PBEsol run on Ba2Mg4InGa3 [P-4m2], Zn substituting for In, 1 in 4 finished: electronic DOS in a window of about ±0.4 eV centered on the Fermi energy = 0.661 states/eV per atom
LDA run on MgSc₃In₂(110) surface [P4/mmm, tetragonal], 10.0 Å thick film finished: electronic DOS in a window of about ±0.2 eV centered on the Fermi energy = 1.161 states/eV per atom
PBEsol+DMFT run on NiAu(001) surface [P4/nmm, tetragonal], 20.8 Å thick film finished: max. long-lived d moment (PM state) = 0.415 Bohr magnetons, largest instantaneous d-shell magnetic moment = 1.026 Bohr magnetons, ratio of the quasiparticle effective mass to the band mass = 2.595
r2SCAN+D3(BJ)-ATM run on Hf2TiGeO8 [P2], neutral Ti interstitial, 36-atom cell finished: net spin magnetization integrated over the cell = 2 Bohr magnetons, largest local magnetic moment (spin contribution) = 0.699 Bohr magnetons
HSE06 run on InAl₂N₃ [R3, rhombohedral], neutral antisite Al on the In sublattice (site 2 of 2), calculated in a cell of 24 atoms finished: computed max. energy gap near EF = 3.305 eV, computed HOMO-LUMO gap = 3.305 eV
revTPSS run on TiPtAl [P6₃/mmc, hexagonal], neutral vacant Pt site, 36-atom cell, μi = μi(pure element) (remark: doubtful: it includes the strain energy of another functional's geometry) finished: formation enthalpy = 3.28 eV
PBEsol run on Zr₂CoNi(010) surface [P2₁/m, monoclinic], 8.0 Å thick film finished: computed E_gap = 0.00 eV
PBEsol run on Co₅Pt₃Ge₄ [Pm, monoclinic] finished: formation energy from the elements = -0.23 eV atom⁻¹
PBEsol run on Ti₂Ni₃(001) surface [Cmcm, orthorhombic], 8.5 Å thick film finished: γ_surf = 2.09 J m-2
MS1 run on YScZnIn [F4̄3m, cubic] (remark: doubtful: it includes the strain energy of another functional's geometry) finished: formation energy from the elements = -0.47 eV atom⁻¹
PBEsol run on Y₃Zn₂Si₄ [C2/m, monoclinic] finished: lowest zone-centre optic mode frequency (negative when imaginary) = 86.31 1/cm
HSE06 run on ScZr7 [Immm], (010) surface, 9.8 Å film (remark: doubtful: it includes the strain energy of another functional's geometry) finished: γ_surf = 1.92 J m-2
r2SCAN run on Hf₂RuGe₂ [P4/mbm, tetragonal], neutral vacant Hf site, calculated in a cell of 30 atoms finished: electronic DOS in a window of about ±0.4 eV centered on the Fermi energy = 0.451 states/eV per atom
PBEsol run on NaAlAsO4F [C2/c], neutral F vacancy, 32-atom cell, from the pure elements (remark: doubtful) finished: formation enthalpy = 6.39 eV
r2SCAN run on Cu₂AlTeSe₂ [Cm, monoclinic] finished: a-axis lattice constant = 6.902 Å, lattice constant b = 11.92 Å, lattice parameter c = 6.695 Å
r2SCAN run on KMnSbI₆(112̄0) surface [P312, trigonal], 11.3 Å thick film finished: net spin moment = 0.56 μB/atom
HSE06 run on CaCu₂Zn₂ [I4/mmm, tetragonal] finished: electronic DOS in a window of about ±0.2 eV centered on the Fermi energy = 0.385 states/eV per atom
r2SCAN run on Ag₅Cu₄(010) surface [Fmmm, orthorhombic], 6.1 Å thick film finished: WF = 4.38 eV
TASK run on ZrSnO4 [C2/c], (001) surface, 7.6 Å film finished: electron affinity χ = 2.63 eV
PET-MAD-S 1.6 (machine-learned potential) run on SnGe7 [Pm], neutral Sn vacancy (site 1 of 2), 32-atom cell, Ge-rich finished: formation enthalpy = 2.70 eV
HSE06 run on Rb₂TiBr₄I₂(001) surface [C2/m, monoclinic], 12.4 Å thick film finished: computed E_gap = 2.39 eV
r2SCAN run on In₂Al₉GeAs₂Sb₁₀ [P3m1, trigonal], intermediate defect pair (remark: doubtful: the moment doesn't fit the electron count, so bands are partly filled on this k-mesh) finished: computed HOMO-LUMO gap = 0.000 eV
PBEsol run on La₄Sn₂O [P2₁/m, monoclinic], neutral vacant O site, calculated in a cell of 28 atoms finished: electronic DOS in a window of about ±0.4 eV centered on the Fermi energy = 0.897 states/eV per atom
PBEsol run on Hf3Zr3Co4Si6 [Amm2], Ni substituting for Co (site 2 of 2), 1 in 12 finished: substitution energy = -0.12 eV